Li4Mn3NbS8 (#166) was studied in r2SCAN, where its formation energy equals -1.22 eV/atom. Rb2Pu3MoO12 (#5) was studied in r2SCAN, where its formation energy equals -2.56 eV/atom. Sc4PtC2 (#63) was studied in r2SCAN, where its formation energy equals -0.76 eV/atom. LiTl2AsI6 (R3) was studied in r2SCAN+rVV10, where its formation energy equals -0.59 eV/atom. Within r2SCAN, Ta2MoPd (#123) is found to have a formation energy of -0.20 eV/atom. Sc3Zn7Ga4 (#12) was studied in r2SCAN, where its formation energy equals -0.41 eV/atom. Within r2SCAN+U, NaMnF3 (#161) is found to have a formation energy of -2.97 eV/atom. Cs2PtVS4 (#70) was studied in r2SCAN+rVV10, where its formation energy equals -1.11 eV/atom. Ta2V3Cr (R-3m) was studied in r2SCAN, where its formation energy equals -0.14 eV/atom. Within r2SCAN+rVV10, RbGaHfBr6 (#163) is found to have a formation energy of -1.44 eV/atom. Within r2SCAN, ScRhSn4 (I4/mcm) is found to have a formation energy of -0.36 eV/atom. Within r2SCAN+rVV10, Ba8P5I (#82) is found to have a formation energy of -1.41 eV/atom. Within r2SCAN, CePd2Ge (Pnma) is found to have a formation energy of -0.87 eV/atom. Within r2SCAN+rVV10, RbAgOsBr6 (C2) is found to have a formation energy of -0.62 eV/atom. In2HfSe3 (#11) was studied in r2SCAN+rVV10, where its formation energy equals -0.94 eV/atom. Within r2SCAN, Pd3Au2In2 (R-3m) is found to have a formation energy of -0.38 eV/atom. Hf2RhGa2 (#12) was studied in r2SCAN, where its formation energy equals -0.70 eV/atom. C18H16Cl2 (#2) was studied in r2SCAN+rVV10, where its formation energy equals -0.04 eV/atom. Within r2SCAN, Mn3Pt4Al (#139) is found to have a formation energy of -0.83 eV/atom. Within r2SCAN, Li2PbNpO6 (R3) is found to have a formation energy of -2.19 eV/atom. ErNi2P2 (#139) was studied in r2SCAN, where its formation energy equals -1.10 eV/atom. Within r2SCAN+U, CuPtAsO6 (#15) is found to have a formation energy of -0.91 eV/atom. Within r2SCAN+U, BiNiIn2O6 (#146) is found to have a formation energy of -1.49 eV/atom. NaTl2CuF8 (P-1) was studied in r2SCAN, where its formation energy equals -2.08 eV/atom. Sr3Ta2O8 (#166) was studied in r2SCAN, where its formation energy equals -3.21 eV/atom. BaCoGe (#67) was studied in r2SCAN+rVV10, where its formation energy equals -0.36 eV/atom. Within r2SCAN+U, RbMgFeF6 (Imma) is found to have a formation energy of -3.17 eV/atom. CeZn3As3 (#40) was studied in r2SCAN, where its formation energy equals -0.69 eV/atom. Ag2ZrSeS2 (#12) was studied in r2SCAN, where its formation energy equals -0.89 eV/atom. Within r2SCAN, Ta3FeAl2C (#227) is found to have a formation energy of -0.55 eV/atom. Within r2SCAN, TaVPt6 (#123) is found to have a formation energy of -0.62 eV/atom. Within r2SCAN+rVV10, KLiTlBr3 (#11) is found to have a formation energy of -1.51 eV/atom.